DFT results

According to SCAN+rVV10, a Ti(Mo) center in MoFeGa (space group P-62m) (sublattice concentration 1/9) (remark: doubtful: the average over energy may be far from the value at the Fermi level itself, and can even change the other way) has an electronic DOS in a window of about ±0.4 eV centered on the Fermi energy of 0.444 states/eV per atom.

According to GGA-PBEsol, a V(Ga)⁰ center (12-fold site) in UCoGa₅ (space group P4/mmm) (28-atom supercell, referenced to the pure elements) has a formation energy E_f of 2.28 eV.

At the PET-OMat-S (machine-learned potential) level, LaNi₂GeN (space group Cmcm) (remark: without LO-TO splitting) shows a highest phonon wavenumber at q = 0 (without LO–TO splitting) of 545 cm^-1.

According to HSE, a (110)-oriented surface of TiV₂Ir (space group F-43m) (4.3 Å thick film) has a work function Φ of 4.49 eV.

At the GGA-PBEsol level, a Pd(As)⁰ center in Pd₂CuAs (space group Fm-3m) (calculated in a cell of 32 atoms) shows an electronic DOS in a window of about ±0.4 eV centered on the Fermi energy of 0.503 states/eV per atom.

At the HSE level, a Rh(Mg) center in magnesium oxide (MgO) (sublattice concentration 1/27) shows a calculated highest occupied to lowest unoccupied eigenvalue gap of 2.694 eV, a net spin magnetic moment per cell of 1 μ_B and a maximum site-projected spin moment of 0.796 μ_B.

At the HSE level, a (100)-oriented surface of GaAl₄P₂As₃ (space group I-4m2) (7.9 Å thick film) shows an ionization potential (IP) of 5.90 eV.

According to r2SCAN+SOC, a neutral Sc interstitial in Sc3ZnAl3Ge2 (space group P31m) (27-atom cell, from the pure elements) (remark: doubtful: it includes the strain energy of another functional's geometry) has a formation energy E_f of 3.63 eV.

At the r²SCAN level, a neutral Zn vacancy in Ba3Zn2Sn2 (space group C2/m) (28-atom cell, from the pure elements) shows a formation energy E_f of 0.41 eV.

According to HISS, a (001)-oriented surface of yttrium(III) telluride (Y₂Te₃) (space group Fddd) (19.3 Å thick film) has a calculated minimum direct band gap of 1.829 eV.

According to r²SCAN, YZr₄Ru₅ (space group P4/mmm) has a V/N of 17.8 Å³ per atom.

At the HSE level, a Sn(Zr) center in a sheet of Hf₃Zr₂Se₁₀ (sublattice concentration 1/4) shows an ionization potential (IP) of 6.28 eV.

At the rev-vdW-DF2 level, a (110)-oriented surface of TaNb₂Al (space group P4/mmm) (4.8 Å thick film) shows an electronic DOS in a window of about ±0.2 eV centered on the Fermi energy of 1.285 states/eV per atom.

According to HSE, a F(O) center (site 7 of 8) in LaCuW₂O₈ (space group P-1) (sublattice concentration 1/16) has a cell length a of 7.246 Å, a lattice parameter b of 7.497 Å, a c of 7.636 Å, an average nearest-neighbor distance at the doped site of 2.071 Å and a relative change in volume per atom of 0.495 %.

Measurements on PtBr3 (R-3) find a formation enthalpy of -120.9 kJ/mol (298 K). According to GGA-PBEsol, PtBr3 (space group C2/c) has a formation energy from the elements of -0.43 eV atom⁻¹.

At the r²SCAN level, SrRh₆SiAs₃ (space group P-6m2) shows a cell length a of 7.190 Å and a c of 3.803 Å.

At the r²SCAN level, a Ta(Zr) center in ZrV₂Ga₄ (space group I4/mmm) (sublattice concentration 1/4) shows an electronic DOS in a window of about ±0.4 eV centered on the Fermi energy of 0.459 states/eV per atom.

At the HISS+SOC level, a (001)-oriented surface of Fr₂SnI₄ (space group I4/mmm) (9.6 Å thick film) shows an ionization potential (IP) of 4.50 eV.

At the HSE level, a B(P)⁰ center in Ga₃BN₃P (space group P3m1) (calculated in a cell of 32 atoms) shows a calculated largest gap near E_F of 0.211 eV and a calculated highest occupied to lowest unoccupied eigenvalue gap of 0.000 eV.

At the r²SCAN level, a V(Si)⁰ center (9-fold site) in HfRh₆Si₄ (space group P-6m2) (33-atom supercell, referenced to the pure elements) (remark: doubtful) shows a formation energy E_f of 3.87 eV.

At the r2SCAN-L level, a neutral Nb vacancy (site 1 of 4) in TaNb2CN2 (space group P3m1) (48-atom cell, from the pure elements) (remark: doubtful: it includes the strain energy of another functional's geometry) shows a formation energy E_f of 3.42 eV.

According to LDA (VWN), RhNiCu₂Al₄ (space group C2) has an electronic DOS in a window of about ±0.4 eV centered on the Fermi energy of 0.316 states/eV per atom.

At the r2SCAN+SOC level, a (100)-oriented surface of BaRhIrSn₂ (space group I-4m2) (6.7 Å thick film) (remark: doubtful) shows an electronic DOS in a window of about ±0.2 eV centered on the Fermi energy of 0.480 states/eV per atom.

At the r2SCAN+rVV10 level, a Pb(Ag) center in Ag₃VS₃Se (space group R3m) (sublattice concentration 1/12) shows a net spin magnetic moment per cell of 1 μ_B and a maximum site-projected spin moment of 0.933 μ_B.